Task: estimate the r2SCAN meta-GGA result for hexagonal Ag2Zr (space group P6/mmm).
Answer: calculated band gap 0.00 eV

Q: What does HSE06 hybrid DFT give for cubic Be4Na10Si4O17 (space group P-43m)?
A: The calculated band gap is 5.88 eV.

Q: What does HSE06 hybrid DFT give for Mg3(BO3)2 (space group Pnnm)?
A: The calculated band gap is 7.27 eV.

Task: estimate the HSE06 hybrid DFT result for rhombohedral PuCl2F (space group R3m).
Answer: calculated band gap 3.38 eV

Q: What does HSE06 hybrid DFT give for PdF3 (space group R-3c)?
A: The calculated band gap is 0.00 eV.

Task: estimate the HSE06 hybrid DFT result for orthorhombic PaBrCl4 (space group Pnnm).
Answer: calculated band gap 3.90 eV

Task: estimate the HSE06 hybrid DFT result for orthorhombic NbMnCuS4 (space group Imma).
Answer: calculated band gap 0.00 eV

Q: What does r2SCAN meta-GGA give for K2NbO3F (space group I4mm)?
A: The calculated band gap is 2.14 eV.

Task: estimate the HSE06 hybrid DFT result for triclinic CoAgF3 (space group P-1).
Answer: calculated band gap 2.79 eV

Task: estimate the HSE06 hybrid DFT result for K2MnFeCl6 (space group I4/m).
Answer: calculated band gap 3.66 eV

Task: estimate the r2SCAN+rVV10 result for rhombohedral SnCaLi2Br6 (space group R3).
Answer: calculated band gap 3.50 eV

Task: estimate the r2SCAN meta-GGA result for tetragonal ZnW4V5 (space group P4/mmm).
Answer: calculated band gap 0.00 eV

Task: estimate the GW (G₀W₀@r2SCAN) result for tetragonal CoAsO4 (space group I4_1md).
Answer: calculated band gap 2.12 eV

Q: What does HSE06 hybrid DFT give for rhombohedral Cd2AgIO6 (space group R3)?
A: The calculated band gap is 1.46 eV.

Q: What does HSE06 hybrid DFT give for tetragonal NbFr2OCl5 (space group I4mm)?
A: The calculated band gap is 3.35 eV.

Q: What does r2SCAN+rVV10 give for rhombohedral CdRb2Fr2Sb2 (space group R-3m)?
A: The calculated band gap is 0.72 eV.